DFT results

| Formula | Space group | Method | Width of hyperbolic range [eV] | Mean interband ε2 from 800 to 2500 nm |
|---|---|---|---|---|
| monoclinic Ca2Mg3Ir2 | C2/m | r2SCAN | 0.00 | 37 |
| hexagonal Laves phase MoBe2 | - | r2SCAN | 0.00 | 39 |
| tetragonal Sr2NiIn2Sn4 | I4/mmm | r2SCAN | 0.00 | 40 |
| tetragonal SrCuGe | I4_1md | r2SCAN | 0.00 | 18 |
| orthorhombic BaCa6Mg6 | Immm | r2SCAN | 0.00 | 27 |
| monoclinic AuSb2As | Cm | r2SCAN | 0.00 | 50 |
| BaMg2In3 | Cmcm | r2SCAN | 0.00 | 38 |
| tetragonal NiPdSb | P4/nmm | r2SCAN | 0.00 | 31 |
| tetragonal Ca2Ir4Ge3Si | P-4m2 | r2SCAN | 0.00 | 37 |
| Nb2Ge | I4/mmm | r2SCAN | 0.00 | 43 |
| rhombohedral Sr2Rh3Pt | R-3m | r2SCAN | 0.00 | 48 |
| trigonal Bi2InO6 | P321 | r2SCAN | 0.17 | 0.50 |
| orthorhombic La2Rh2H5 | Imma | r2SCAN | 0.00 | 11 |
| tetragonal CaPdIn5 | P4/mmm | r2SCAN | 0.00 | 50 |
| tetragonal CaNiGa3Ge | I4mm | r2SCAN | 0.00 | 46 |
| AgGaSn2 | P4/mmm | r2SCAN | 0.00 | 66 |